Calculated properties

TiN(001)/a-HfO₂/TiN(001) stack with 5.2 extra O atoms per nm², Hf atom (bonded to 7 O at 2.07 to 2.38 Å and 1 F at 2.61 Å; bonded to the added F; 3.4 Å into the amorphous HfO2 from the electrode's outer plane) at F on O's site (1.9 Å into the amorphous HfO2 from the electrode's outer plane) in a stack | r2SCAN ΔSCF (remark: atoms' shifts narrowly missed their lab check; one small model of the interface; the stack has a lower, rebuilt form; a final state screened by an electron from the metal, up to 1 eV under the poorly screened one; the frozen core made Hf's shifts 21% too large in test molecules) | defect-induced shift in the Hf 4f binding energy of the same atom 0.08 eV
TMA/MgO(100) (clean surface), associative (non-dissociative) adsorption at 0.71 nm⁻² | r2SCAN+rVV10 | net QTAIM charge of the adsorbate -0.06 e | adsorption-induced change in vacuum level, ΔE_vac 0.49 eV
gas-phase dissociative electron attachment e⁻ + Hf(OMe)4(NCMe) → Hf(OMe)4⁻ + MeCN, NCMe: acetonitrile | B2GP-PLYP-D3(BJ)//ωB97X-D3(BJ) (remark: not checked against measurements) | thermodynamic threshold (T = 0 K) 1.15 eV
ring-opening reaction of cyclo[CCH(O)CHCHCHCH]* to adsorbed CHCHCHCHCCHO over Ir(211) | rev-vdW-DF2 | transition-state C–C bond length for the bond being broken 2.05 angstrom | modulus of the imaginary harmonic frequency of the transition structure on a rigid slab 519 cm-1 | net QTAIM charge on the adsorbate in the transition state -0.62 e | ZPE correction to the forward barrier -0.06 eV
hydroxylated m-ZrO₂(001) with 7.5 bridging OH groups per nm², reaction O-HfCl3* + H2O → O-HfCl2(OH)* + HCl (co-reactant's ligand exchange; following O-H* + HfCl4 → O-HfCl3* + HCl; the grafted Hf is bonded to two O and one OH of the surface), A = 1.07 nm² per surface cell | transition-state theory on r2SCAN+rVV10 (remark: this method missed its lab check on barriers; a higher saddle may lie on the way; a lower path may exist; other bonds change too; the barrier may be largely the molecule's release from another site; the products lie above the transition state) | log₁₀ of the rate of crossing the barrier from the gas, per free site, in s⁻¹, at p = 1 Torr and T = 300 °C 3.3 | log₁₀ of the rate of crossing the barrier from the gas, per free site, in s⁻¹, at p = 1 Torr and T = 400 °C 2.9 | log k (base 10, s⁻¹) referenced to the adsorbed state, T = 100 °C 0.0 | log k (base 10, s⁻¹) referenced to the adsorbed state, T = 200 °C 2.5 | log k (base 10, s⁻¹) referenced to the adsorbed state, T = 300 °C 4.2 | log k (base 10, s⁻¹) referenced to the adsorbed state, T = 400 °C 5.3
the gas-phase reaction Ir(iPr-fmd)3 → Ir(iPr-fmd)2 + iPr-fmd, iPr-fmd: N,N'-diisopropylformamidinato | r2SCAN-D4//PBE0-D3(BJ) (remark: not checked against measurements) | bond strength as the dissociation enthalpy at T = 298 K 263.7 kJ mol⁻¹
Ti vacancy in a stack of orthorhombic Hf0.5Zr0.5O2 between TiN(111) electrodes with 5.6 more O per nm², at a depth of 2.3 Å into the electrode from interface 1, bonded to 6 N, 6.3×10¹³ cm⁻² | r2SCAN (remark: one site in one model) | smallest N-N separation across the vacancy 3.09 angstrom
rutile-type TiO₂ with 1 Si substituted for Ti per 8 formula units, (101)-oriented film, in-plane lattice fixed to that of MoO₂, space group P1, axes as in undistorted rutile | LDA (remark: not checked against measurements; undoped rutile TiO2 comes out much too soft; includes local shifts around the defects) | polar displacement parallel to a averaged over titanium sites 0.017 angstrom | average polar displacement of Ti along b 0.008 angstrom | average polar displacement of Ti along c 0.007 angstrom
reaction Ru(C2H5)Cp(CO)2* → Ru(C2H4)Cp(CO)2* + H* on Ru(0001) precovered with 10.1 H per nm², in-plane cell area 1.59 nm² | harmonic transition-state theory on r2SCAN+rVV10//rev-vdW-DF2 (remark: the same calculation in rev-vdW-DF2 missed its lab check on clean surfaces' barriers; the search may have missed a lower arrangement of the layer; may be too fast, as any rise to the separated fragments isn't counted) | 200 °C forward rate constant, log10(k/s⁻¹) 5.4 | 300 °C forward rate constant, log10(k/s⁻¹) 6.6 | 400 °C forward rate constant, log10(k/s⁻¹) 7.4 | common logarithm of the reaction probability per surface collision from the gas phase at 300 °C, layer blocking not included 0.0
bare NiSi (010) substrate (Pnma axes, b < a, c), N atom (bonded to H and 2 C, and to Si of the surface) of intact adsorbed HNEtMe, 0.89 nm⁻² coverage | r2SCAN ΔSCF on r2SCAN+rVV10 geometries (remark: its lab check passed, but had no case like this; the thin slab distorts; the surface is metastable, as it has a lower form) | Fermi-referenced N 1s XPS binding energy calibrated to a single measured peak 400.91 eV
Hf₀.₅Zr₀.₅O₂ in the tetragonal P42/nmc phase with 3.12% scandium and 3.12% phosphorus substitution on the cation sublattice, fully relaxed, single Hf₁₅Zr₁₅ScPO₆₄ SQS | r2SCAN (remark: the same calculation in r2SCAN+rVV10 missed its lab check; functionals disagree widely) | ⟨ε^S⟩, static relative permittivity 95.1 | lowest principal clamped static permittivity ε^S 21.1 | ε2^S (static, ε1^S ≤ ε2^S ≤ ε3^S, principal values) 81.8 | maximum principal static dielectric constant, strain-clamped 182.3
zinc-blende GeSi, substitutional nitrogen on the germanium site (NGe), using elemental reference phases for the atomic chemical potentials | HSE06 (remark: not checked against measurements) | formation energy (EF = Eg/2) 1.97 eV | stable charge state q at midgap EF 0.00 e | defect formation energy of the +1 charge state for EF at the valence band edge 1.90 eV | defect formation energy of the 0 charge state for EF at the valence band edge 1.97 eV | defect formation energy of the -1 charge state for EF at the valence band edge 2.77 eV
fluorinated α-Al₂O₃(0001), θ(F) = 10.2 nm⁻², ligand transfer F* + AlCl(CH3)2 → Cl* + AlF(CH3)2, which hands Cl to a top Al atom (originally bonded to 2 O and 2 F), surface area of 1.37 nm² per cell | transition-state theory on HSE06-D3(BJ)//r2SCAN+rVV10 (remark: r2SCAN+rVV10 missed its lab check on barriers; a higher saddle may lie on the way; a lower path may exist; the products lie above the transition state; the starting site has a lower form) | common logarithm of the elementary-step rate constant in s⁻¹ at 150 °C, referenced to the adsorbed state 10.4 | common logarithm of the elementary-step rate constant in s⁻¹ at 250 °C, referenced to the adsorbed state 10.8 | common logarithm of the elementary-step rate constant in s⁻¹ at 350 °C, referenced to the adsorbed state 11.0
substitutional N at the O site in an amorphous Al₂O₃ stack between TiN(001) electrodes, at interface 1, 2.1 Å away from the last atomic plane of the electrode, bonded to 3×Al and 1×Ti, 8.6×10¹³ cm⁻² | PBEsol (remark: one site in one model) | electron transfer to the electrode from the defect (QTAIM/Bader), number of electrons -0.51 | net Bader charge of the N atom -2.19 e
the gas-phase reaction Hf(CH3O)(MeCp)2(CH3) + cyclo[NHSiH2NHSiH2] → Hf(cyclo[NSiH2NHSiH2])(CH3O)(MeCp)2 + CH4, second reactant: a molecular model of a silazane ring of two Si; surface modeled: silicon nitride | transition-state theory with Eckart tunneling on PW6B95-D3(BJ)//ωB97X-D3(BJ) (remark: not checked against measurements; a structure keeps a stray imaginary mode) | log10(k∞/cm³ molecule⁻¹ s⁻¹) at 100 °C -24.1 | log10(k∞/cm³ molecule⁻¹ s⁻¹) at 200 °C -22.6 | log10(k∞/cm³ molecule⁻¹ s⁻¹) at 300 °C -21.5 | log10(k∞/cm³ molecule⁻¹ s⁻¹) at 400 °C -20.7
the gas-phase ion-pair formation e⁻ + InCl(NEt2) → In(NEt2)⁺ + Cl⁻ + e⁻ | B2GP-PLYP-D3(BJ)//ωB97X-D3(BJ) (remark: not checked against measurements) | thermodynamic threshold (T = 0 K) 5.61 eV
interstitial H in the Nb(110) subsurface, H areal density 1.6 nm⁻², energetically preferred site between 2.15 and 4.3 Å deep | BEEF-vdW on rescaled rev-vdW-DF2 geometries (remark: the same calculation in rev-vdW-DF2 missed its lab check on pure metals) | absorption energy of H relative to ½ H₂(g) (negative = exothermic) -0.25 eV | energy difference ΔE with respect to H at the surface adsorption site 0.54 eV
isolated Zn⁰–Au⁰ atom pair, lowest electronic state found, head-on collision, vs. center-of-mass energy | scalar-relativistic LDA (remark: not checked against measurements) | closest-approach distance at 1 eV 1.865 angstrom | closest-approach distance at 3 eV 1.770 angstrom | closest-approach distance at 10 eV 1.597 angstrom | closest-approach distance at 30 eV 1.388 angstrom | closest-approach distance at 100 eV 1.133 angstrom | closest-approach distance at 300 eV 0.896 angstrom
oxidation of the Si–Ge bond in the SiGe cluster model Si(GeH₃)₂(OH)-GeH₃ by H₂O₂ in aqueous solution, stepwise oxidation mechanism, 3 additional explicit waters, etchant concentration 1 mol/L | ωB97M-V/C-PCM//B3LYP-D4 (remark: this method missed its lab check; in ωB97M-V/SMD it lies below a neighboring minimum, so is no barrier from that side) | Gibbs free energy of the first transition state (Si-O bond formation and H transfer) relative to the separated reactants at 25 °C 76.6 kJ mol⁻¹
Ag at the Σ5 symmetric tilt grain boundary on the (210) plane with [001] tilt axis in fcc Cu, one impurity atom per 0.86 nm² | r2SCAN (remark: this method missed its lab check) | segregation energy at the most stable site, relative to a substitutional site in bulk Cu (negative = favorable segregation) -0.59 eV
rock salt Al0.75Sc0.25N with Zr on 12.5% of the cation sites and compensating vacancies on 4.17% of the cation sites, stress-free, one quasi-random Al28Sc12Zr6N48 cell | LDA (remark: the same calculation in r2SCAN+rVV10 missed its lab check) | energy relative to the wurtzite-type (B4) structure -17.8 meV per formula unit
CNH(ads) → CN(ads) + H(ads) on Ni-terminated δ-Ni₂Si(100) (axes b < a < c) | r2SCAN+rVV10//rev-vdW-DF2 (remark: not checked against measurements) | reaction energy E_rxn, non-interacting separate adsorbates -0.14 eV
PH(a) → H(a) + P(a) dissociation step on the Si-terminated (112) facet of tetragonal MoSi₂ | r2SCAN+rVV10//rev-vdW-DF2 (remark: the same calculation in rev-vdW-DF2 missed its lab check; the surface itself rearranges; the barrier may be too low, as DFT didn't follow the whole path) | intrinsic activation energy of the surface step, from the adsorbed reactant 0.18 eV
hydroxylated m-HfO₂(001) at a bridging OH coverage of 7.6 nm⁻², surface O atom (bonded to 2 Hf, and to Hf of the adsorbate; 0.1 Å below the adsorbate-free surface's top heavy atom; O-Hf 2.05 to 2.15 Å, O-adsorbate Hf 2.03 Å; one of 2 alike) beside the adsorbed product of the step O-H* + O-Hf(NEtMe)3* → (O)2Hf(NEtMe)2* + HNEtMe (earlier: Hf(NEtMe)4 binds at O-H and loses NEtMe as HNEtMe), 0.95 nm⁻² coverage | PBEsol ΔSCF on r2SCAN+rVV10 geometries (remark: its lab check passed, but had no case like this; the product may have lower forms) | O 1s XPS peak position on a binding-energy scale zeroed at the adsorbate-free surface's vacuum level and calibrated with one measured line 535.16 eV | O 1s chemical shift referenced to the substrate's own O 1s line -0.25 eV